Calculated properties

RhIr5Si4 in C2/m, #12, (001)-plane biaxial strain: +2.4%
functional: PET-OMat-S (machine-learned potential)
cell volume per atom: 14.9 Å^3/atom

CrZnSn2O6 in R3
functional: PBEsol+SOC
near-Fermi-level density of states (DOS, window half-width ≈ 0.2 eV): 0.266 states/eV per atom
largest local spin magnetic moment μ_spin: 2.944 Bohr magnetons
magnitude of the largest atomic orbital magnetic moment: 0.035 Bohr magnetons

BiNbO4 in I41/a
functional: AM05
hole conductivity effective mass (directional harmonic mean): 1.241 m0

AgRhW2 in I4/mmm, #139
functional: SOGGA
near-Fermi-level density of states (DOS, window half-width ≈ 0.2 eV): 0.924 states/eV per atom
mean Fermi speed: 3.590 10⁵ m/s

Nb2Te in P4/nmm, #129
functional: rVV10
cell volume per atom: 22.4 Å^3/atom

Ag2MgSiS4 in P-42m, #111
functional: DFT-PBEsol
c13: 58.21 GPa
c33: 84.99 GPa
c44: 25.62 GPa
ν (Hill average): 0.374
isotropic aggregate V_P: 4.862 km/s
shear sound speed (polycrystalline): 2.181 km/s

LaAsO3 in R3m, #160
functional: DFT-PBEsol
cell volume per atom: 20.1 Å^3/atom

BAl4Sb5 in Cm, #8
functional: AM05
theoretical smallest direct gap: 0.602 eV

GaAlInScN4 in Cm, #8
functional: DFT-HSE06
ΔH_f: -0.70 eV per atom

CuAl2Ta in P4/mmm, #123
functional: DFT-r2SCAN
near-Fermi-level density of states (DOS, window half-width ≈ 0.2 eV): 0.243 states/eV per atom
mean Fermi speed: 6.850 10⁵ m/s
Drude ħω_p (rms average over x, y and z): 5.114 eV
intraband plasma energy for polarisation parallel to the basal plane: 4.990 eV
ħω_p,c: 5.351 eV
ρ × λ (directional average): 15.75 10⁻¹⁶ Ω m²

Al3RhCa2 in R-3m, #166
functional: DFT-r2SCAN
density: 3.731 g cm⁻³
average nearest-neighbor distance ⟨d_NN⟩: 2.892 Å
a-axis lattice constant: 5.509 Å
c-axis length: 13.41 Å
⟨d_NN⟩ (Rh site, 6-fold coordination): 2.743 Å

Sc3RuAg2 in P4/mmm
functional: DFT-HSE06
bulk modulus K: 98 GPa

ScMnCo4 in F-43m
functional: HSE12s
near-Fermi-level density of states (DOS, window half-width ≈ 0.4 eV): 0.448 states/eV per atom
spin polarization near E_F: -11.98 %
largest local spin magnetic moment μ_spin: 4.536 Bohr magnetons

Ti2Co3Al in P4/mmm
functional: PET-OMat-S (machine-learned potential)
bulk modulus K: 160 GPa

Cu2TlAlS4 in I-42m
functional: HSE12s
theoretical E_g: 1.21 eV

Ba2AuBi in Fm-3m
functional: DFT-r2SCAN
cell volume per atom: 36.3 Å^3/atom